Computed values

At the r²SCAN level, ordered Sr$_{0.5}$Ca$_{0.5}$Zn (Amm2, No. 38) shows an elastic constant (C11) of 54.9 GPa, an elastic constant (C12) of 25.1 GPa, an elastic constant (C13) of 23.4 GPa, an elastic constant (C22) of 35.3 GPa, an elastic constant (C23) of 25.0 GPa and an elastic constant (C33) of 33.7 GPa.

At the r²SCAN level, RbSc3F10 (Pmma) shows an elastic constant (C44) of 27.5 GPa, an elastic constant (C55) of 20.8 GPa and an elastic constant (C66) of 17.9 GPa.

At the r²SCAN level, Mg$_3$In$_4$ intermetallic (Cmmm, No. 65) shows an elastic constant (C11) of 69.2 GPa, an elastic constant (C12) of 32.7 GPa, an elastic constant (C13) of 33.8 GPa, an elastic constant (C22) of 86.9 GPa, an elastic constant (C23) of 27.8 GPa and an elastic constant (C33) of 75.1 GPa.

According to r²SCAN, Y$_2$Cu$_2$Ag intermetallic (P4/mbm, No. 127) has an elastic constant (C11) of 91.3 GPa, an elastic constant (C12) of 74.3 GPa, an elastic constant (C13) of 64.9 GPa, an elastic constant (C33) of 95.4 GPa, an elastic constant (C44) of 15.5 GPa and an elastic constant (C66) of 24.9 GPa.

At the r²SCAN+rVV10 level, CaHfBi$_2$ intermetallic (R-3m, No. 166) shows an elastic constant (C11) of 98.3 GPa, an elastic constant (C12) of 28.3 GPa, an elastic constant (C13) of 41.5 GPa, an elastic constant (C33) of 84.8 GPa, an elastic constant (C44) of 46.6 GPa and an elastic constant (C14) of 18.9 GPa.

According to r²SCAN, Ti2SiC (P63/mmc) has an elastic constant (C11) of 321 GPa, an elastic constant (C12) of 81.6 GPa, an elastic constant (C13) of 107 GPa, an elastic constant (C33) of 345 GPa and an elastic constant (C44) of 148 GPa.

According to r²SCAN, strontium silver gold nitride (Sr$_4$AgAuN$_2$) (Amm2, No. 38) has an elastic constant (C11) of 95.7 GPa, an elastic constant (C12) of 26.3 GPa, an elastic constant (C13) of 33.2 GPa, an elastic constant (C22) of 84.8 GPa, an elastic constant (C23) of 25.2 GPa and an elastic constant (C33) of 82.1 GPa.

At the r²SCAN+U level, gallium vanadium oxide (Ga$_2$V$_2$O$_7$) (C2/c, No. 15) shows an elastic constant (C46) of 4.6 GPa.

According to r²SCAN, magnesium zinc nitride (Mg$_2$ZnN$_2$) (C2/m, No. 12) has an elastic constant (C11) of 146 GPa, an elastic constant (C12) of 85.4 GPa, an elastic constant (C13) of 21.0 GPa, an elastic constant (C22) of 193 GPa, an elastic constant (C23) of 108 GPa and an elastic constant (C33) of 206 GPa.

According to r²SCAN, Sr2Au6GaSi (R-3m) has an elastic constant (C11) of 121 GPa, an elastic constant (C12) of 64.5 GPa, an elastic constant (C13) of 69.8 GPa, an elastic constant (C33) of 100 GPa, an elastic constant (C44) of 21.7 GPa and an elastic constant (C14) of -11.1 GPa.

At the r²SCAN level, zirconium bismuth telluride (Zr$_3$Bi$_2$Te) (Cmcm, No. 63) shows an elastic constant (C44) of 43.7 GPa, an elastic constant (C55) of 68.9 GPa and an elastic constant (C66) of 70.7 GPa.

According to r²SCAN, Y$_2$FeIrAl$_4$ intermetallic (Amm2, No. 38) has an elastic constant (C44) of 39.8 GPa, an elastic constant (C55) of 54.3 GPa and an elastic constant (C66) of 84.7 GPa.

According to r²SCAN, Zr$_3$TiCo$_3$ intermetallic (C2/m, No. 12) has an elastic constant (C11) of 150 GPa, an elastic constant (C12) of 112 GPa, an elastic constant (C13) of 118 GPa, an elastic constant (C22) of 179 GPa, an elastic constant (C23) of 108 GPa and an elastic constant (C33) of 186 GPa.

At the r²SCAN level, InSn$_4$Bi intermetallic (C2/m, No. 12) shows an elastic constant (C44) of 10.7 GPa, an elastic constant (C55) of 8.9 GPa, an elastic constant (C66) of 9.9 GPa, an elastic constant (C15) of -3.2 GPa, an elastic constant (C25) of 8.1 GPa and an elastic constant (C35) of -4.1 GPa.

According to r²SCAN+rVV10, I1 Nb1 S4 (C2/c, No. 15) has an elastic constant (C46) of 0.1 GPa.

At the r²SCAN level, Eu1 K1 O12 P4 (P2$_1$, No. 4) shows an elastic constant (C46) of -3.5 GPa.

At the r²SCAN level, Tm3Co2Ge4 (C2/m) shows an elastic constant (C44) of 56.4 GPa, an elastic constant (C55) of 53.5 GPa, an elastic constant (C66) of 83.1 GPa, an elastic constant (C15) of 5.5 GPa, an elastic constant (C25) of 12.1 GPa and an elastic constant (C35) of -19.0 GPa.

According to r²SCAN+rVV10, ordered CdSn$_{0.5}$Si$_{0.5}$As$_2$ (I-4, No. 82) has an elastic constant (C11) of 92.0 GPa, an elastic constant (C12) of 49.3 GPa, an elastic constant (C13) of 52.0 GPa, an elastic constant (C33) of 83.0 GPa, an elastic constant (C44) of 40.2 GPa and an elastic constant (C66) of 37.7 GPa.

At the r²SCAN level, Pt4Cu3Ge (I4/mmm) shows an elastic constant (C11) of 288 GPa, an elastic constant (C12) of 172 GPa, an elastic constant (C13) of 192 GPa, an elastic constant (C33) of 239 GPa, an elastic constant (C44) of 81.9 GPa and an elastic constant (C66) of 92.6 GPa.

According to r²SCAN, barium strontium titanium oxide (BaSr$_2$TiO$_5$) (Immm, No. 71) has an elastic constant (C44) of 56.4 GPa, an elastic constant (C55) of 63.7 GPa and an elastic constant (C66) of 35.3 GPa.

According to r²SCAN+U, MnZrO3 (R-3) has an elastic constant (C11) of 284 GPa, an elastic constant (C12) of 155 GPa, an elastic constant (C13) of 93.9 GPa, an elastic constant (C33) of 199 GPa, an elastic constant (C44) of 44.5 GPa and an elastic constant (C14) of 10.9 GPa.

According to r²SCAN, Ca3AgC (P-1) has an elastic constant (C11) of 40.6 GPa, an elastic constant (C12) of 25.3 GPa, an elastic constant (C13) of 16.6 GPa, an elastic constant (C22) of 42.0 GPa, an elastic constant (C23) of 14.6 GPa and an elastic constant (C33) of 40.0 GPa.

According to r²SCAN+U, Eu1 Fe6 O34 P8 Rb7 (P-1, No. 2) has an elastic constant (C44) of 36.1 GPa, an elastic constant (C55) of 22.5 GPa, an elastic constant (C66) of 26.6 GPa, an elastic constant (C14) of 6.4 GPa, an elastic constant (C15) of -0.9 GPa and an elastic constant (C16) of 14.9 GPa.

According to r²SCAN+rVV10, C7H7CaNO6 (C2/c, #15) has an elastic constant (C44) of 4.3 GPa, an elastic constant (C55) of 4.2 GPa, an elastic constant (C66) of 14.7 GPa, an elastic constant (C15) of -0.9 GPa, an elastic constant (C25) of 0.4 GPa and an elastic constant (C35) of 2.3 GPa.